First-principles data

hydroxylated (-111) surface of monoclinic HfO$_{2}$ with 2.3 terminal and 2.3 bridging OH groups per nm², surface Hf atom (bonded to 6 O, and to N of the adsorbate; 1.8 Å below the adsorbate-free surface's top heavy atom) beside intact adsorbed N2H4, adsorbed at an areal density of 0.76/nm² by PBEsol ΔSCF on r²SCAN+rVV10 geometries (remark: its lab check passed, but had no case like this; less sure for a transition metal in a compound) -> Hf 4f7/2 CLS relative to the substrate component 0.06 eV
gaseous Zn(NMe2)2, name: bis(dimethylamido)zinc by r²SCAN-D4//ωB97X-D3(BJ) (remark: not checked against measurements) -> VIE 7.06 eV, adiabatic ionization potential 6.76 eV
gas-phase dissociation BH2(vinyl)⁻ → BH(vinyl) + H⁻ by ωB97M-V//ωB97X-D3(BJ) (remark: not checked against measurements) -> ΔE of dissociation at 0 K 3.92 eV
Al(Me-amd)I* → Al(Me-amd)* + I* on the Al/Rh-terminated RhAl(110) surface, Me-amd: N,N'-dimethylacetamidinate by r²SCAN+rVV10//rev-vdW-DF2 (remark: this method puts whole depositions too far uphill; a pose with a barely broken bond is lower) -> ΔE of reaction with adsorbates at infinite separation -0.44 eV
thermal atomic layer deposition of RhSi on Si-terminated MnP-type RhSi(011) (b < a < c) using Rh(acac)3 followed by SiH$_{3}$N(CH$_{3}$)$_{2}$, doses: 10 Pa for 2 s then 100 Pa for 10 s, with 5 s purges, acac: acetylacetonate by a mean-field microkinetic model on rev-vdW-DF2 (worse than guessing on published processes) (remark: this model missed its lab check; growth from the precursor alone may be false; the model has no sink for the precursor's carbon, so any that stays limits growth; no growth of RhSi, with solid C favoured; that may be false, as this functional puts deposition too far uphill) -> net growth per cycle (GPC) of Rh at 100 °C 0.00 atoms/nm², net growth per cycle (GPC) of Si at 100 °C 0.00 atoms/nm²
Pt2Si in I4/mmm by PBEsol + defect scattering theory (remark: not checked against measurements; this defect holds the excess only above a site fraction of about 1e-04 at 400 °C; spin-orbit coupling would change it) -> Δρ$_{0}$ per at.% excess Si, Si_Pt antisite-compensated, dilute limit 18.9 μΩ cm
cubic carbon in Fd-3m, substitutional molybdenum atom, uncharged, 2 unpaired e⁻ by r²SCAN -> off-center displacement of Mo 0.00 Å
gaseous NiFCl, name: chlorofluoronickel by binary-encounter-Bethe (BEB) theory on Hartree-Fock orbitals with an ωB97M-V threshold (remark: not checked against measurements; Hartree-Fock's electronic state may differ from DFT's) -> maximum total electron-impact ionization cross section 6.59 Å², electron energy at which the ionization cross section peaks 92 eV
pristine RuAl(110), surface Al atom (bonded to 6 Ru and 4 Al, and to Si of the adsorbate; 0.1 Å below the adsorbate-free surface's top heavy atom) beside reacted SiMeCl3 (split into CH3Si (on Al and Ru) and 3 × Cl (on Al and Ru)), adsorbed at an areal density of 1.00/nm² by RPBE ΔSCF on r²SCAN+rVV10 geometries (remark: its lab check passed, but had no case like this; its calibration, in a metal, may not carry over; other products may be lower) -> Al 2p3/2 core-level binding energy (CLBE, Fermi-level reference, aligned to one measured peak) 72.03 eV
SiH3(NMe2) adsorbed on bare β-Si3N4(0001), coverage 0.67 per nm², reacted: split into SiC2H8N (on N and Si) and H (on Si), 1 Si-H bond opened by HSE06-D3//r²SCAN+rVV10 (remark: not checked against measurements; the surface is metastable, as it has a lower form; other products may be lower) -> reactive adsorption energy E$_{ads}$ vs. gas-phase adsorbate (more negative = stronger binding) -5.85 eV
SrTiO$_{3}$ (perovskite, 8 f.u. cell, 4 Ba in place of Sr), one quasi-random cell, (001) film clamped to the lattice of SrRuO3, space group P42mc by r²SCAN+rVV10 (remark: not checked against measurements; for one orientation of the dopants) -> O character of the VBM 0.99, fractional contribution of titanium to the conduction band edge 0.96
amorphous InGaZnO_x (In/Ga/Zn molar ratio 1/3/2), O atom (bonded to 1 In, 1 Ga and 1 Zn; 2.87 Å from the defect) at interstitial H (charge -1; as H on metal; nearest metals Zn at 1.6 Å, In at 2.1 Å, Ga at 2.4 Å, Ga at 3.1 Å and Ga at 3.2 Å) by HSE06 on r²SCAN geometries (remark: such values missed their lab check; a learned potential made the glass; usually not the lowest form at this charge; includes a lasting rearrangement of the glass) -> ¹⁷O quadrupolar coupling constant C_Q 5.31 MHz
the reaction cyclo[CH(SiI)CHCHCHCH]* → (Cp)* + SiI* on Si-terminated PtSi(011) (axes b < a < c) by r²SCAN+rVV10//rev-vdW-DF2 (remark: not checked against measurements) -> ΔE of reaction with adsorbates at infinite separation 0.38 eV
zinc-blende boron phosphide, substitutional chromium on the boron site, defect charge +1, spin moment 2 μ$_{B}$, concentration 1·10²⁰ cm⁻³, neglecting scattering by free electrons and holes by HSE06 (partly with r²SCAN force constants) + T-matrix and Boltzmann transport (remark: the same calculation in r2SCAN missed its lab check on dopants that give free carriers; leaves out scattering by the defect's spin or reorientation; from a small supercell, whose images affect the defect strongly) -> phonon thermal conductivity degradation (T = 300 K) 71 %, excess thermal resistivity at 300 K 4.5 m K/kW
second intermediate in the aqueous cleavage of the Si-O bond of SiF3-OSO2OH (a cluster model of SiO2 in sulfuric acid) by H3PO4, 3 further explicit waters, etchant at 1 mol/L, associative path; at this point: adduct by ωB97M-V/SMD//B3LYP-D4 -> Si(central)–O(leaving) Wiberg index 0.48, IAO-derived charge of the silicon center 1.95 e, IAO atomic charge on the departing O atom -0.96 e
the gas-phase dissociative ionization e⁻ + B(SiH3)2 → B(SiH3)⁺ + SiH3 + 2 e⁻ by r²SCAN-D4//ωB97X-D3(BJ) (remark: not checked against measurements) -> thermochemical reaction threshold ΔE(0 K) 11.53 eV